First-principles data

Ruddlesden-Popper Ba2O4Sn (space group I4/mmm, no. 139), (001) biaxial strain, ε_∥ = -3.6%, ε_⊥ = 0 | rigid-ion Morse (force field) | elastic strain energy 38.11 meV/atom | half-trace of the in-plane stress tensor (compression negative) -11.54 GPa
In5GaAlN7 (space group R3m), -1.2% biaxial strain in the (0001) plane | PBE | elastic strain energy 3.738 meV/atom | half-trace of the in-plane stress tensor (compression negative) -3.434 GPa
NiAs-type MoN (space group P63/mmc), -2.25% biaxial strain in the (11-20) plane | CHGNet 0.3.0 (machine-learned potential) | elastic strain energy 11.83 meV/atom | half-trace of the in-plane stress tensor (compression negative) -6.990 GPa
MgO2Zn (space group Pmn2_1, no. 31), uniaxial ε_[001] = -2.4%, ε_⊥ = 0 | PET-MAD-S 1.6 (machine-learned potential) | elastic strain energy 3.630 meV/atom | stress along the uniaxial loading direction (positive for tension) -4.066 GPa
Mg2O3Zn (space group P-3m1, no. 164), uniaxially strained by +1.6% along [0001] | PET-OMat-S+D3(BJ) (machine-learned potential) | elastic strain energy 2.252 meV/atom | stress along the uniaxial loading direction (positive for tension) 4.729 GPa
NbO4V (space group I-4m2, no. 119), (001) biaxial strain, ε = -0.5% | MACE-MPA-0 (machine-learned potential) | elastic strain energy 0.504 meV/atom | half-trace of the in-plane stress tensor (compression negative) -1.237 GPa
MoS2, 2D form, uniaxially strained by -2% along a shortest lattice vector | PET-OMAD-S (machine-learned potential) | elastic strain energy 4.251 meV/atom | uniaxial stress (tension positive) -2.411 N/m
GeNi4Si3 (space group Pm, no. 6), (001) biaxial strain, ε = -3% | PBEsol (remark: doubtful) | elastic strain energy 20.33 meV/atom
TiOHCl (space group Pmm2), -0.8% biaxial strain in the (001) plane | MACE-MPA-0 (machine-learned potential) | elastic strain energy 0.640 meV/atom | half-trace of the in-plane stress tensor (compression negative) -1.028 GPa
Ge7Si (space group Pmm2, no. 25), (100) biaxial strain, ε = +3% | MS2 | elastic strain energy 21.35 meV/atom | half-trace of the in-plane stress tensor (compression negative) 4.837 GPa
Al7Co2Cu3Ru2 (space group P4mm, no. 99), (001) biaxial strain, ε = +0.8% | PET-OMat-S (machine-learned potential) | elastic strain energy 0.924 meV/atom | half-trace of the in-plane stress tensor (compression negative) 1.484 GPa
MoSi6W2 (space group C222, no. 21), (100) biaxial strain, ε = +0.8% | r2SCAN | elastic strain energy 2.729 meV/atom | half-trace of the in-plane stress tensor (compression negative) 4.147 GPa
Al12NbTaTi2 (space group Pmmm, no. 47), uniaxially strained by +1% along [100] | SevenNet-l3i5 (machine-learned potential) | elastic strain energy 0.210 meV/atom | stress along the uniaxial loading direction (positive for tension) 0.426 GPa
GeO8Si3 (space group C2/m, no. 12), (001) biaxial strain, ε = -2.4% | SevenNet-0 (machine-learned potential) | elastic strain energy 15.04 meV/atom | half-trace of the in-plane stress tensor (compression negative) -11.61 GPa
Co5Pd2 (space group C2/m, no. 12), (100) biaxial strain, ε = +1.5% | EAM (force field) | elastic strain energy 4.496 meV/atom | half-trace of the in-plane stress tensor (compression negative) 3.843 GPa
Pt2SSe3, sheet, +4.8% biaxial strain in its plane | GFN1-xTB (tight binding) | elastic strain energy 38.57 meV/atom | average in-plane stress (tensile positive) 3.041 N/m